Simulation summary

formula	space group	system	method	result
iron mononitride	F-43m	double counting: following, kelvin: 600	PBEsol+DMFT at 600 K with no U on the anions, paramagnetic	paramagnetic DMFT band gap 0.0 eV; m*/m_band (DMFT) 1.7; electronic specific heat coefficient γ per formula unit from dynamical mean-field theory 6.3 mJ/(mol K²); maximum single-axis long-lived local moment of the paramagnetic phase from DMFT 0.6 μB; largest single-axis instantaneous local moment from dynamical mean-field theory 2.02 μB
Rh2MnMo	P4/mmm	double counting: fixed, kelvin: 600	PBEsol+DMFT at 600 K with a fixed double counting, paramagnetic	paramagnetic DMFT band gap 0.0 eV; maximum single-axis long-lived local moment of the paramagnetic phase from DMFT 3.7 μB; largest single-axis instantaneous local moment from dynamical mean-field theory 3.82 μB